First-principles data

1. Sr14Sn3As12 in R3, rhombohedral: r2SCAN+rVV10 incompressibility 43 GPa
2. full-Heusler Co2TiSn: r²SCAN incompressibility 172 GPa
3. La2ZnIn2 in C2/m, monoclinic: r²SCAN incompressibility 54 GPa
4. Y3WAl3Ge2 in P-62m, hexagonal: r²SCAN incompressibility 94 GPa
5. NiAuSe4 in P2/m, monoclinic: r²SCAN incompressibility 42 GPa
6. Tm3Co2Ge4 in C2/m: r²SCAN incompressibility 104 GPa
7. IrO3 in R-3c, rhombohedral: r²SCAN incompressibility 131 GPa
8. BaPtZn2Sn in I4mm, tetragonal: r²SCAN incompressibility 68 GPa